Calculated properties

- Y vacancy on Al/Y-terminated D019 Al3Y(10-10), ideal bulk truncation, energetically most favorable termination: r²SCAN (remark: not checked against measurements; a lower path may exist) Vineyard attempt frequency (along [001]) 240 THz, magnitude of the saddle's imaginary frequency (along [001]) 3.1 THz
- adsorbed Ta atom on the Si termination of C40 TaSi2(10-10), top atoms rearranged into the most stable geometry found in the bulk-terminated surface cell: r²SCAN (remark: not checked against measurements; its lowest form is Ta on Si's site plus Si adatom; a lower path may exist; may not be converged with the cell's size; uses lower magnetic states in which it wasn't relaxed; this form of the face wouldn't be stable in equilibrium) Vineyard attempt frequency (along [010]) 110 THz, magnitude of the saddle's imaginary frequency (along [010]) 1.9 THz
- the Pd vacancy on Pd/Si-terminated Fe2P-type Pd2Si(10-10), ideal cut, lowest-energy termination: r²SCAN (remark: not checked against measurements; the vibrations may not be converged with the k-points; a lower path may exist; the crystal distorts easily, so it may depend on the cell; may be far off, as the crystal is nearly unstable) Vineyard attempt frequency (across [001]) 53 THz
- single Ni vacancy at the mixed Al/Ni-terminated NiAl(110) surface (CsCl type), unreconstructed surface: r²SCAN (remark: not checked against measurements) Vineyard attempt frequency (across [001]) 16 THz, magnitude of the saddle's imaginary frequency (across [001]) 2.5 THz
- single Al vacancy on Al2Ca(311) (C15 phase, Ca termination), ideal bulk truncation, energetically most favorable termination: r²SCAN (remark: not checked against measurements; a lower path may exist; this ideal face wouldn't be stable in equilibrium) Vineyard attempt frequency (across [0-11]) 26 THz, magnitude of the saddle's imaginary frequency (across [0-11]) 2.3 THz
- the Si adatom on Si/Ta-terminated CuAl2-type Ta2Si(110), ideal cut, lowest-energy termination: r²SCAN (remark: not checked against measurements; this ideal face wouldn't be stable in equilibrium) Vineyard attempt frequency (across [001]) 4.8 THz, magnitude of the saddle's imaginary frequency (across [001]) 3.2 THz
- the Rh adatom on Al/Rh-terminated CsCl-type RhAl(110), ideal cut: r²SCAN (remark: not checked against measurements; uses lower magnetic states in which it wasn't relaxed) Vineyard attempt frequency (across [001]) 7.0 THz, magnitude of the saddle's imaginary frequency (across [001]) 1.9 THz
- zirconium vacancy at the silicon-terminated (010) face of ZrSi in the CrB structure, ideal bulk truncation, energetically most favorable termination: r²SCAN (remark: not checked against measurements; uses lower magnetic states in which it wasn't relaxed) Vineyard attempt frequency (along [001]) 3.2 THz, magnitude of the saddle's imaginary frequency (along [001]) 2.5 THz
- the Al adatom on Al/Zr-terminated CrB-type ZrAl(001), ideal cut: r²SCAN (remark: not checked against measurements; may include the magnetism of the slab's underside; no saddle was resolved above the path's highest minimum; the saddle point is unconfirmed; uses lower magnetic states in which it wasn't relaxed; this ideal face wouldn't be stable in equilibrium) Vineyard attempt frequency (along [100]) 9.8 THz, magnitude of the saddle's imaginary frequency (along [100]) 3.1 THz
- silicon vacancy on the niobium/silicon-terminated (11-20) face of C40-type NbSi2, ideal bulk truncation, energetically most favorable termination: r²SCAN (remark: not checked against measurements; its lowest form is Si vacancy plus Si on Nb's site plus Nb on Si's site; this ideal face wouldn't be stable in equilibrium) Vineyard attempt frequency (along [001]) 32 THz, magnitude of the saddle's imaginary frequency (along [001]) 2.1 THz
- Mo vacancy on Al/Mo-terminated A15 Mo3Al(100), ideal bulk truncation, energetically most favorable termination: r²SCAN (remark: not checked against measurements; a lower path may exist; may include the magnetism of the slab's underside; uses lower magnetic states in which it wasn't relaxed; this ideal face wouldn't be stable in equilibrium) Vineyard attempt frequency (along the slower of two perpendicular surface axes) 18 THz, magnitude of the saddle's imaginary frequency (along the slower of two perpendicular surface axes) 2.2 THz
- the Al vacancy on Al/Nb-terminated D022 Al3Nb(112), ideal cut: r²SCAN (remark: not checked against measurements; its lowest form is Nb vacancy plus Nb on Al's site; uses lower magnetic states in which it wasn't relaxed) Vineyard attempt frequency (across [11-1]) 8.4 THz, magnitude of the saddle's imaginary frequency (across [11-1]) 3.7 THz